Simulation summary

Calculations on GaP2Y (space group P-4m2) with AM05 (remark: without LO-TO splitting) yield a maximum zone-center phonon frequency (no LO-TO splitting) of 333 1/cm.
Calculations on PtSnTi (space group F-43m) (using the TiPtGe cell parameters) with LAK yield a calculated band gap of 1.17 eV.
Calculations on RuCd2 (space group P4/mmm) with MACE-MPA-0 (machine-learned potential) yield an elastic stiffness c44 of 45.48 GPa, a Voigt-Reuss-Hill Poisson ratio ν_VRH of 0.317, a longitudinal acoustic velocity (polycrystalline average) of 3.789 km/s, an aggregate shear-wave velocity VS of 1.963 km/s and a θD from elastic constants of 232.5 K.
With MACE-MPA-0+D3(BJ) (machine-learned potential), we obtain for O6PbSSr (space group P312) (using the CaPbSO6 cell parameters) a frequency of the lowest Γ-point optical mode (negative values denote imaginary frequencies) of 69.98 1/cm.